Computed values

* bare Si(100), with buckled dimers (p(2×2)) versus dried amorphous SiO2, with strained, exposed Si and 1.4 free OH per nm², initial uptake of methylsilane with no inhibitor, at 10 Pa precursor: transition-state theory on r2SCAN+rVV10 (no better than guessing on published processes) (remark: this method missed its lab check on sticking probabilities; first steps on ideal surfaces, not a film's selectivity; one patch of a glass that a learned potential made; the limits are for a further step that takes 1 s or no time; the slab has a lower form; this approach missed its lab check on selectivity; uptake on bare Si may be too low) lower limit of the log10 uptake rate ratio (bare Si to dried SiO₂) at 500 °C 2.1, lower limit of the log10 uptake rate ratio (bare Si to dried SiO₂) at 600 °C 1.0, high end of the range of log10 uptake rate ratios for bare Si over dried SiO₂ at 500 °C 4.5, high end of the range of log10 uptake rate ratios for bare Si over dried SiO₂ at 600 °C 5.7